Q: What does r2SCAN give for Cs3Ag2Cl3Br2 [Fmmm]?
A: The a is 7.367 Å, the lattice constant b is 7.369 Å and the lattice parameter c is 27.44 Å.

Task: estimate the r2SCAN result for Re replacing Ca in cubic monocalcium silicate perovskite (1 in 7).
Answer: a 3.583 Å, doped-site bond distance d_avg, averaged over the 12 nearest neighbours 2.556 Å and change in average atomic volume 0.625 %

Q: What does r2SCAN give for Ga replacing Si (site 6 of 7) in ordered Si0.5Ge0.5 [P1] (1 in 14)?
A: The a is 3.912 Å, the lattice constant b is 6.799 Å, the lattice parameter c is 11.84 Å, the doped-site bond distance d_avg, averaged over the 4 nearest neighbours is 2.422 Å and the change in average atomic volume is 0.516 %.

Task: estimate the r2SCAN+rVV10 result for W2CrSe4Te2 [P3m1] (remark: not the ground state; doubtful).
Answer: a 3.346 Å and lattice parameter c 20.76 Å

Q: What does r2SCAN give for Ba3Ga2 [P4/mbm]?
A: The a is 8.710 Å and the lattice parameter c is 5.223 Å.

Q: What does r2SCAN give for Lu replacing Mo in MoP (molybdenum monophosphide) [P3m1] (1 in 18)?
A: The a is 3.259 Å, the lattice parameter c is 3.195 Å, the doped-site bond distance d_avg, averaged over the 6 nearest neighbours is 2.567 Å and the change in average atomic volume is 1.907 %.

Q: What does r2SCAN give for Nb3V8Al [P3m1]?
A: The a is 5.011 Å and the lattice parameter c is 8.188 Å.

Task: estimate the HSE06 result for Ba4NiO6 [R-3c].
Answer: a 10.07 Å and lattice parameter c 12.61 Å

Q: What does PBEsol give for Ru replacing Fe in MgFe2O4 (magnesium ferrite) [P2/m] (1 in 8)?
A: The a is 5.112 Å, the lattice constant b is 3.106 Å, the lattice parameter c is 5.232 Å, the doped-site bond distance d_avg, averaged over the 4 nearest neighbours is 1.955 Å and the change in average atomic volume is 0.498 %.

Task: estimate the PBEsol result for a (100) film of SrMgAg (about 9 Å thick (on the ordered crystal's own axes)).
Answer: a 4.527 Å, lattice constant b 8.052 Å, average nearest-neighbour interatomic distance 2.958 Å and out-of-plane distance between the outermost atoms 6.786 Å

Task: estimate the PBEsol result for Ti5NbZn6 [Immm].
Answer: a 3.956 Å, lattice constant b 7.632 Å, lattice parameter c 11.87 Å, volumetric mass density 6.714 g cm⁻³, average nearest-neighbour interatomic distance 2.735 Å and minimum interatomic distance 2.723 Å

Task: estimate the r2SCAN result for K9Ba9Sb8Te [R3m] (close pair).
Answer: a 15.65 Å, lattice parameter c 31.32 Å and shortest Te···Te pair distance d_min 5.078 Å

Q: What does r2SCAN give for Sb substituting for V in V [Im-3m] (1 in 32)?
A: The a is 2.999 Å, the doped-site bond distance d_avg, averaged over the 8 nearest neighbours is 2.723 Å and the change in average atomic volume is 1.645 %.

Q: What does r2SCAN+rVV10 give for SrGe2Br6 [C2/m]?
A: The a is 17.20 Å, the lattice constant b is 4.177 Å, the lattice parameter c is 8.035 Å, the volumetric mass density is 4.139 g cm⁻³, the average nearest-neighbour interatomic distance is 2.825 Å and the ∠(a, c) of the conventional cell is 98.20 degrees.

Task: estimate the r2SCAN result for Al replacing Ge (site 1 of 11) in ordered Sn0.125Ge0.6875Si0.1875 [Pm] (4.55% Al).
Answer: a 7.078 Å, lattice constant b 4.033 Å, lattice parameter c 13.51 Å, doped-site bond distance d_avg, averaged over the 4 nearest neighbours 2.485 Å and change in average atomic volume 0.196 %

Task: estimate the r2SCAN result for CaScAsO [Pmma].
Answer: a 6.120 Å, lattice constant b 4.039 Å and lattice parameter c 6.675 Å

Q: What does r2SCAN give for Nb replacing Zr in ordered Zr0.5Ti0.5MoC2 [P-1] (1 in 4)?
A: The a is 3.101 Å, the lattice constant b is 5.413 Å, the lattice parameter c is 5.447 Å, the doped-site bond distance d_avg, averaged over the 6 nearest neighbours is 2.224 Å and the change in average atomic volume is -0.915 %.

Task: estimate the PBEsol result for NiCr2S4 [I41/amd] (remark: doubtful).
Answer: a 6.748 Å and lattice parameter c 9.541 Å

Q: What does r2SCAN give for S substituting for N (site 6 of 6) in HfTa3N6 [P21/m] (1 in 24)?
A: The a is 8.572 Å, the lattice constant b is 3.104 Å, the lattice parameter c is 8.856 Å, the doped-site bond distance d_avg, averaged over the 6 nearest neighbours is 2.464 Å and the change in average atomic volume is 2.681 %.

Task: estimate the HSE06 result for N substituting for O (site 2 of 3) in La2WO6 [P21/c] (1 in 24).
Answer: a 5.633 Å, lattice constant b 6.172 Å, lattice parameter c 9.375 Å, ⟨dNN⟩ at the dopant site 1.997 Å and change in average atomic volume -0.268 %

Task: estimate the r2SCAN result for Sc replacing Zr in ZrRhGa [P-62m] (16.7% Sc) (remark: doubtful: the cell's symmetry or starting geometry may have kept it from a lower structure).
Answer: a 7.168 Å, lattice parameter c 3.414 Å, doped-site bond distance d_avg, averaged over the 13 nearest neighbours 2.992 Å and change in average atomic volume 0.093 %

Q: What does r2SCAN+D3(BJ) give for Cl replacing S (site 4 of 4) in ordered PtS0.8Se0.6Te0.6 [P1] (1 in 8)?
A: The a is 3.746 Å, the lattice constant b is 6.541 Å, the lattice parameter c is 13.96 Å, the doped-site bond distance d_avg, averaged over the 3 nearest neighbours is 2.667 Å and the change in average atomic volume is 1.506 %.

Task: estimate the r2SCAN result for Sn replacing W in WRh3 [P63/mmc] (16.7% Sn).
Answer: a 5.475 Å, lattice parameter c 4.375 Å, doped-site bond distance d_avg, averaged over the 12 nearest neighbours 2.764 Å and change in average atomic volume 1.108 %

Task: estimate the r2SCAN result for BaPd5Au7 [C2].
Answer: a 10.85 Å, lattice constant b 9.339 Å and lattice parameter c 5.508 Å

Task: estimate the r2SCAN result for Sb replacing Si in ordered Sn0.5Ge0.25Si0.25 [P-6m2] (1 in 8).
Answer: a 4.321 Å, lattice parameter c 14.13 Å, doped-site bond distance d_avg, averaged over the 4 nearest neighbours 2.779 Å and change in average atomic volume 2.132 %

Q: What does r2SCAN give for Zr replacing Ti in Ti2Ni2Ag [P4/mbm] (1 in 12)?
A: The a is 6.944 Å, the lattice parameter c is 2.969 Å, the doped-site bond distance d_avg, averaged over the 6 nearest neighbours is 2.623 Å and the change in average atomic volume is 1.464 %.

Q: What does PBEsol give for P substituting for Te in PtSeTe [P21/m] (12.5% P)?
A: The a is 4.987 Å, the lattice constant b is 3.885 Å, the lattice parameter c is 6.711 Å, the doped-site bond distance d_avg, averaged over the 3 nearest neighbours is 2.418 Å and the change in average atomic volume is -1.948 %.

Q: What does r2SCAN give for TiWMo2Si8 [P4/mmm]?
A: The a is 3.197 Å and the lattice parameter c is 15.87 Å.

Q: What does r2SCAN give for K2H2FeOF5 [C2/c]?
A: The a is 9.720 Å, the lattice constant b is 7.893 Å and the lattice parameter c is 7.846 Å.

Task: estimate the r2SCAN result for PbZrO3 (lead zirconium oxide) [Imma].
Answer: a 5.857 Å, lattice constant b 8.196 Å and lattice parameter c 5.896 Å

Task: estimate the r2SCAN result for Sb replacing W in BaWO4 (barium tungsten oxide) [C2/c] (1 in 4).
Answer: a 8.034 Å, lattice constant b 12.59 Å, lattice parameter c 5.681 Å, doped-site bond distance d_avg, averaged over the 4 nearest neighbours 1.891 Å and change in average atomic volume 0.476 %

Q: What does r2SCAN give for Zn replacing Ga in In2GaN3 [Cc] (1 in 6)?
A: The a is 10.27 Å, the lattice constant b is 5.949 Å, the lattice parameter c is 6.481 Å, the doped-site bond distance d_avg, averaged over the 4 nearest neighbours is 2.033 Å and the change in average atomic volume is 0.373 %.